Calculated properties

| crystal | system | functional | WBI of the Mo–O bond to the ligand's carboxyl group | lowest Mo–OH Wiberg bond index | maximum molybdenum–hydroxide bond order (Wiberg) | min. Mo–O(aqua) Wiberg bond order (WBO) | highest Wiberg bond index (WBI) between Mo and a coordinated water molecule |
|---|---|---|---|---|---|---|---|
| aqueous [Mo(C2H3O2)(OH)3(H2O)2] | distorted octahedral, triplet, ligand bound by 1 carboxyl O; ligand, in any protonation state: acetate | ωB97M-V/SMD//B3LYP-D4 with no outer waters | 0.48 | 0.74 | 0.92 | 0.21 | 0.29 |